Simulation summary

hybrid DFT (HSE06) run on CuGe₄S₂Se₃ in #160 finished: density of states N(E) averaged over approximately EF ± 0.2 eV = 0.227 states/eV per atom
LDA (VWN) run on Si₂CGe in #186 finished: computed electronic band gap = 0.00 eV
hybrid DFT (HSE06) run on Ti3Pt3PbSi2 in Imm2 finished: computed electronic band gap = 1.48 eV
DFT (PBEsol) run on ordered MgTe₀.₅Se₀.₅ in #123, 1/1 superlattice (remark: doubtful) finished: directional harmonic mean hole mass ⟨1/mh*⟩⁻¹ = 0.314 mₑ
DFT (PBEsol) run on LaAgPt2Al2 in Cccm finished: Voigt–Reuss–Hill shear modulus = 59.03 GPa, VRH Young's modulus = 154.5 GPa, ω_max(Γ) of the simulation cell = 364.7 cm^-1, Hill-averaged Poisson ratio = 0.308, speed of sound (longitudinal, polycrystalline) = 4.531 km/s, aggregate shear-wave velocity VS = 2.385 km/s
HISS+SOC run on HgZn3Te4 in Amm2 finished: computed direct band gap = 1.504 eV
DFT (PBEsol) run on Sc₃AuGa₃Si₂ in #189 (remark: without LO-TO splitting) finished: highest-frequency Γ mode without LO–TO splitting = 316 cm^-1
DFT (PBEsol) run on Au₅Ag in #123 finished: c-axis resistivity–mean free path product = 10.10 10⁻¹⁶ Ω m²
DFT (PBEsol) run on Cd₄HgZnSe₆ in #156 finished: formation enthalpy = -0.51 eV/atom
optB86b-vdW run on Zr₃Al in #59, fixed Zr₃Sn cell (remark: doubtful: the average over energy may be far from the value at the Fermi level itself, and can even change the other way) finished: density of states N(E) averaged over approximately EF ± 0.2 eV = 1.005 states/eV per atom
WC run on ScBiS2 in C2/c (remark: doubtful: it includes the strain energy of another functional's geometry) finished: formation enthalpy = -1.29 eV/atom
DFT (PBEsol) run on In5As4Sb in Imm2 (remark: without LO-TO splitting) finished: highest-frequency Γ mode without LO–TO splitting = 218 cm^-1
rev-vdW-DF2 run on Pd₂Ni₄ZnCd₅ in #139 finished: mean atomic volume = 15.1 Å3/atom
OFR2 run on Co₂NiAl in #123 finished: magnetization M = 0.74 Bohr magnetons per atom
DFT (PBEsol) run on CsK₂Tl₃I₆ in #8 finished: relative permittivity εr (electronic contribution, averaged over directions) = 4.113, orientationally averaged refractive index in the long-wavelength limit = 2.028
optB86b-vdW run on Mg2Be4SeS5 in P1 finished: formation enthalpy = -1.24 eV/atom